Simulation summary

1. Zr4SiGe3 (space group Pmm2, No. 25): GGA-PBE ΔHf -0.56 eV/atom
2. MnCoNi2 (space group Pmm2): GGA-PBEsol ΔHf -0.02 eV/atom
3. Sn5Si3C4 (space group Pm, No. 6): GGA-PBE ΔHf 0.60 eV/atom
4. Cd4HgTe5 (space group R3m, No. 160): revPBE ΔHf -0.42 eV/atom
5. LiCuHgI4 (space group P222, No. 16): MACE-MPA-0 (machine-learned potential) ΔHf -0.67 eV/atom
6. Tl8TeS3Se4 (space group P3m1): r2SCAN+D3(BJ) ΔHf -0.22 eV/atom
7. Al2NTe (space group R-3m, No. 166): PET-OMat-S (machine-learned potential) ΔHf -0.05 eV/atom
8. CdHg3Zn2S6 (space group P3m1, No. 156): r²SCAN (remark: doubtful) ΔHf -0.52 eV/atom
9. Co2NiCu (space group Imm2, No. 44): vdW-DF-cx (remark: doubtful: it includes the strain energy of another functional's geometry) ΔHf 0.10 eV/atom
10. LaSbSc2O6 (space group R32): GGA-PBE (remark: doubtful: it includes the strain energy of another functional's geometry) ΔHf -2.90 eV/atom
11. Fe3Sn (space group Fm-3m, No. 225): MACE-MPA-0 (machine-learned potential) ΔHf 0.09 eV/atom
12. HfZr4O10 (space group I4/mmm): SevenNet-l3i5+D3(BJ) (machine-learned potential) ΔHf -3.40 eV/atom
13. Nb2AlCN2 (space group I4mm, No. 107): SevenNet-l3i5 (machine-learned potential) ΔHf -0.79 eV/atom
14. double perovskite Rb2AgSbBr6: SevenNet-l3i5 (machine-learned potential) ΔHf -1.13 eV/atom
15. ReSSe (space group R3m, No. 160): LAK (remark: doubtful: it includes the strain energy of another functional's geometry) ΔHf -0.11 eV/atom
16. HfSiC2 (space group P63mc): SCAN ΔHf -0.16 eV/atom
17. PbCdSSe (space group R3m): WC ΔHf -0.44 eV/atom
18. YSc2InN4 (space group P2/m, No. 10): GGA-PBE (remark: doubtful: it includes the strain energy of another functional's geometry) ΔHf -1.25 eV/atom
19. Ti3V3Al2C4 (space group P3m1): GGA-PBE (remark: doubtful: it includes the strain energy of another functional's geometry) ΔHf -0.69 eV/atom
20. Ba2TiSnO6 (space group P4mm, No. 99): r²SCAN (remark: doubtful: it includes the strain energy of another functional's geometry) ΔHf -2.95 eV/atom
21. WReSeTe3 (space group P3m1, No. 156): MACE-MPA-0 (machine-learned potential) (remark: doubtful: it includes the strain energy of another functional's geometry) ΔHf -0.03 eV/atom
22. K2PbSnIBr5 (space group Pmmm, No. 47): MACE-MPA-0 (machine-learned potential) ΔHf -1.26 eV/atom
23. Li2BeSiO4 (space group Pc): PBE+D3(BJ) ΔHf -2.65 eV/atom
24. BaNa2S2 (space group P-3m1, No. 164): GGA-PBE ΔHf -1.49 eV/atom
25. RuRhAl2 (space group Pm, No. 6): GGA-PBE ΔHf -0.88 eV/atom
26. GeSi3O8 (space group C2, No. 5): rSCAN (remark: doubtful: it includes the strain energy of another functional's geometry) ΔHf -2.74 eV/atom
27. Sr5Co2V3O14 (space group P-3m1, No. 164): PBE+U ΔHf -2.69 eV/atom
28. TaNbFe4Al2 (space group R-3m, No. 166): MACE-MPA-0 (machine-learned potential) ΔHf -0.40 eV/atom
29. Mo2ZrN3 (space group P-3m1): PET-MAD-S 1.6 (machine-learned potential) ΔHf -0.80 eV/atom
30. Ga7AlN3As5 (space group Cm): MACE-MPA-0 (machine-learned potential) ΔHf -0.24 eV/atom
31. Ge3C (space group P3m1): GGA-PBEsol ΔHf 0.56 eV/atom
32. Nb9Fe4Ge (space group I4/mcm, No. 140): GGA-PBE ΔHf -0.14 eV/atom